Simulation summary

gaseous TiFCl3, name: trichlorofluorotitanium / binary-encounter-Bethe (BEB) theory on G0W0 levels//ωB97X-D3(BJ) (remark: not checked against measurements) / k$_{iz}$ (Maxwellian, T$_{e}$ = 2 eV): 1.7e-16 m³/s / k$_{iz}$ (Maxwellian, T$_{e}$ = 3 eV): 1.9e-15 m³/s / k$_{iz}$ (Maxwellian, T$_{e}$ = 5 eV): 1.5e-14 m³/s / k$_{iz}$ (Maxwellian, T$_{e}$ = 10 eV): 9e-14 m³/s
gaseous Te(NEt2)(OH), name: (diethylamido)(hydroxo)tellurium / binary-encounter-Bethe (BEB) theory on G0W0 levels//ωB97X-D3(BJ) (remark: not checked against measurements) / k$_{iz}$ (Maxwellian, T$_{e}$ = 2 eV): 1e-15 m³/s / k$_{iz}$ (Maxwellian, T$_{e}$ = 3 eV): 6.3e-15 m³/s / k$_{iz}$ (Maxwellian, T$_{e}$ = 5 eV): 3.5e-14 m³/s / k$_{iz}$ (Maxwellian, T$_{e}$ = 10 eV): 1.6e-13 m³/s
gaseous SiEt(OMe)2, name: ethyldimethoxosilicon / binary-encounter-Bethe (BEB) theory on G0W0 levels//ωB97X-D3(BJ) (remark: not checked against measurements) / k$_{iz}$ (Maxwellian, T$_{e}$ = 2 eV): 5.5e-16 m³/s / k$_{iz}$ (Maxwellian, T$_{e}$ = 3 eV): 3.9e-15 m³/s / k$_{iz}$ (Maxwellian, T$_{e}$ = 5 eV): 2.4e-14 m³/s / k$_{iz}$ (Maxwellian, T$_{e}$ = 10 eV): 1.3e-13 m³/s
gaseous Zr(SiH3)4, name: tetrakis(silyl)zirconium / binary-encounter-Bethe (BEB) theory on G0W0 levels//ωB97X-D3(BJ) (remark: not checked against measurements) / k$_{iz}$ (Maxwellian, T$_{e}$ = 2 eV): 1.1e-15 m³/s / k$_{iz}$ (Maxwellian, T$_{e}$ = 3 eV): 8.3e-15 m³/s / k$_{iz}$ (Maxwellian, T$_{e}$ = 5 eV): 4.8e-14 m³/s / k$_{iz}$ (Maxwellian, T$_{e}$ = 10 eV): 2.2e-13 m³/s
gaseous CrCp(OH), name: (cyclopentadienyl)(hydroxo)chromium / binary-encounter-Bethe (BEB) theory on Hartree-Fock orbitals with an ωB97M-V threshold (remark: not checked against measurements) / k$_{iz}$ (Maxwellian, T$_{e}$ = 2 eV): 6.9e-16 m³/s / k$_{iz}$ (Maxwellian, T$_{e}$ = 3 eV): 4.2e-15 m³/s / k$_{iz}$ (Maxwellian, T$_{e}$ = 5 eV): 2.3e-14 m³/s / k$_{iz}$ (Maxwellian, T$_{e}$ = 10 eV): 1.1e-13 m³/s
gaseous SiEt(OMe)3, name: ethyltrimethoxysilane / binary-encounter-Bethe (BEB) theory on G0W0 levels//ωB97X-D3(BJ) (remark: not checked against measurements) / k$_{iz}$ (Maxwellian, T$_{e}$ = 2 eV): 3.4e-16 m³/s / k$_{iz}$ (Maxwellian, T$_{e}$ = 3 eV): 3.3e-15 m³/s / k$_{iz}$ (Maxwellian, T$_{e}$ = 5 eV): 2.5e-14 m³/s / k$_{iz}$ (Maxwellian, T$_{e}$ = 10 eV): 1.4e-13 m³/s
gaseous Hf(NHtBu)(OMe)3, name: (tert-butylamido)trimethoxohafnium / binary-encounter-Bethe (BEB) theory on G0W0 levels//ωB97X-D3(BJ) (remark: not checked against measurements) / k$_{iz}$ (Maxwellian, T$_{e}$ = 2 eV): 8.8e-16 m³/s / k$_{iz}$ (Maxwellian, T$_{e}$ = 3 eV): 6.9e-15 m³/s / k$_{iz}$ (Maxwellian, T$_{e}$ = 5 eV): 4.4e-14 m³/s / k$_{iz}$ (Maxwellian, T$_{e}$ = 10 eV): 2.3e-13 m³/s
gaseous IrH, name: iridium monohydride / binary-encounter-Bethe (BEB) theory on G0W0 levels//ωB97X-D3(BJ) (remark: not checked against measurements) / k$_{iz}$ (Maxwellian, T$_{e}$ = 2 eV): 7.1e-16 m³/s / k$_{iz}$ (Maxwellian, T$_{e}$ = 3 eV): 4.3e-15 m³/s / k$_{iz}$ (Maxwellian, T$_{e}$ = 5 eV): 2.1e-14 m³/s / k$_{iz}$ (Maxwellian, T$_{e}$ = 10 eV): 8.1e-14 m³/s